{"compound": "SnHf3Se8", "space_group": "#164", "method": "r2SCAN+rVV10", "remark": "doubtful: it includes the strain energy of another functional's geometry", "ΔE_mix vs. P-3m1 SnSe2 and P-3m1 HfSe2 [meV/atom]": 42.16}